DFT results

When Cl substituting for Al at the Σ3 (111)[1-10] symmetric tilt grain boundary in RhAl with the CsCl structure (most stable site, one solute atom per 0.61 nm²) is calculated with DFT (r2SCAN), the shortest Cl-Al distance from the solute is 2.24 Å, the shortest Cl-Rh distance from the solute is 2.36 Å and the Voronoi volume of the Cl solute is 15.6 Å^3.